First-principles data

hafnium dioxide (Pca2_1), hydrogen interstitial, charge 0, spin 1/2, about C1 symmetry, nucleus: Hf with 7 O at 2.03 to 2.27 Å, 4.66 Å from the atom with the most spin / DD-PBE0 on HSE06 geometries (remark: hardly checked against measurements for such a metal; this charge is never the stable one; the electron may be partly the host's own; the orbital term is left out, and may be large; the isotropic part lacks core polarization) / isotropic component of the ¹⁷⁷Hf hyperfine tensor 20.7 MHz / axial hyperfine constant b of hafnium-177 with A∥ = a + 2b 0.65 MHz